Calculated properties

r2SCAN meta-GGA run on InB₄O₇ (Pmn2₁) finished: me* (DOS) = 8.1 m_0, Nc at room temperature = 5.8e+20 cm⁻³, ΔE to next CB (same spin) = 0.00 eV, mh = 10 m_0, m*_DOS,h = 13 m_0, effective density of states at the valence band edge at room temperature = 1.2e+21 cm⁻³
r2SCAN meta-GGA run on NbZnAl₂ (P4/mmm) finished: ħω_p = 5.76 eV, RMS Fermi velocity = 7.36 ×10⁵ m/s, interconnect figure of merit ρλ = 11.6 ×10⁻¹⁶ Ω m², lowest free-carrier plasma energy = 5.60 eV, ωp,max = 6.08 eV, figure of merit ρλ along the optimal transport axis = 11.5 ×10⁻¹⁶ Ω m²
r2SCAN+rVV10 run on Ba₆IrO₂ (C2/c) finished: elastic tensor component C46 = -1.0 GPa
r2SCAN meta-GGA run on Sr₂AgSn₃ (Cm) finished: elastic tensor component C11 = 67.1 GPa, elastic tensor component C12 = 37.8 GPa, elastic tensor component C13 = 20.8 GPa, elastic tensor component C22 = 64.8 GPa, elastic tensor component C23 = 32.0 GPa, elastic tensor component C33 = 82.4 GPa
r2SCAN+rVV10 run on Rb₂U₂TiSe₆ (C2/m) finished: magnetization M = 0.55 μB per atom
r2SCAN meta-GGA run on Ca₂PdSi (P2₁/m) finished: Re εr at 633 nm wavelength = -0.67, optical dielectric constant (imaginary part, 633 nm) = 13
r2SCAN meta-GGA run on As₂Te₂O₉ (Cc) finished: number of 5p electrons per tellurium atom in filled states = 1.8, mean energy of the filled tellurium 5p states measured from the valence band edge = -5.07 eV, number of 2p electrons per oxygen atom in filled states = 4.9, mean energy of the filled oxygen 2p states measured from the valence band edge = -2.97 eV
r2SCAN+rVV10 run on Cs₂CuSb (Cmcm) finished: energy separation between the two highest valence bands = 0.39 eV
HSE06 hybrid DFT run on Na₅TlF₈ (I4̄) finished: theoretical bandgap = 5.29 eV
r2SCAN+rVV10 run on SnBi (I-4m2) finished: shortest Sn–Bi distance = 3.16 Å
r2SCAN+rVV10 shifted to the HSE06 gap run on LaNCl₃ (P1̄) finished: n(589 nm) at 32° from c = 1.71, n(589 nm) at 17° from the b axis = 1.74, n (λ = 589 nm, E at 29° to a) = 1.76
r2SCAN+U run on Li₂PbVCl₆ (R3) finished: magnetization M = 0.00 μB per atom
r2SCAN meta-GGA run on Mg₃CoPt₁₂ (P4/mmm) finished: 3d-projected local density of states at the Fermi level per eV per cobalt atom = 0.65, 5d-projected local density of states at the Fermi level per eV per platinum atom = 0.83
r2SCAN meta-GGA run on Ce2Zn17 (R-3m) finished: dNN(Zn–Zn) = 2.56 Å, shortest Ce–Zn distance = 3.12 Å
r2SCAN meta-GGA run on Mg₂In (P6̄2m) finished: shortest Mg–In distance = 2.95 Å
r2SCAN meta-GGA run on TaPd₂Cu₂ (C2/m) finished: maximum ρλ over the transport axes = 41.5 ×10⁻¹⁶ Ω m²